NiZrAs (P63/mmc, #194)
functional: r²SCAN
field gradient Vzz (Ni): -2.57 ×10²¹ V/m²
field gradient's asymmetry (Ni): 0.00
quadrupole coupling size (Ni): 10.1 MHz
highest NQR line (Ni): 5.03 MHz
field gradient Vzz (As): -1.86 ×10²¹ V/m²
field gradient's asymmetry (As): 0.00

GaHf2N (R3m, #160)
functional: r²SCAN
elastic constant (C11): 320 GPa
elastic constant (C12): 81.1 GPa
elastic constant (C13): 104 GPa
elastic constant (C33): 289 GPa
elastic constant (C44): 116 GPa
elastic constant (C14): -7.9 GPa

Ir2Mg2Sc (Cmmm, #65)
functional: r²SCAN
quadrupole coupling size (Mg): 6.00 MHz
highest NQR line (Mg): 1.74 MHz

MnYbO4 (I41/amd, #141)
functional: r2SCAN+U
absorption of a small sphere in water (400 to 700 nm): 3.9 μm²/μm³
absorption of a small sphere in water (700 to 1350 nm): 1.6 μm²/μm³

K3RuCl2F6 (P-3m1)
functional: HSE06
computed least direct gap: 2.09 eV

Zn4CuPt15 (P4/mmm, #123)
functional: r²SCAN
interband ε2 (3 eV): 12
interband ε2 (5 eV): 4.6

Ga2Pt9Fe (P4/mmm, #123)
functional: r²SCAN
net magnetic moment: 0.00 μB/atom

Rb2SrSnO4 (I-4)
functional: r²SCAN
formation energy: -2.00 eV/atom

UTm3K3S8 (R-3m, #166)
functional: r2SCAN+rVV10
formation energy: -2.11 eV/atom

C13H21NO2 (P-1, #2)
functional: r2SCAN+rVV10
elastic constant (C11): 22.4 GPa
elastic constant (C12): 6.2 GPa
elastic constant (C13): 11.0 GPa
elastic constant (C22): 16.7 GPa
elastic constant (C23): 9.0 GPa
elastic constant (C33): 28.2 GPa

ordered ZrSb0.5As0.5 (P63/mmc, #194)
functional: r²SCAN
unscreened plasma energy of free electrons: 2.50 eV
least unscreened plasma energy over polarisations: 2.18 eV
lowest plasmon: 17.82 eV
sunlight absorbed by an opaque piece: 48 %
daylight through a 10 nm film: 27 %
width of hyperbolic range: 0.00 eV

CuCaP (P-6m2, #187)
functional: r²SCAN
plasma frequency: 2.67 eV
rms Fermi velocity: 4.15 ×10⁵ m/s
resistivity times mean free path: 33.0 ×10⁻¹⁶ Ω m²
lowest plasma frequency: 2.11 eV
highest plasma frequency: 2.92 eV
resistivity times mean free path along best axis: 31.3 ×10⁻¹⁶ Ω m²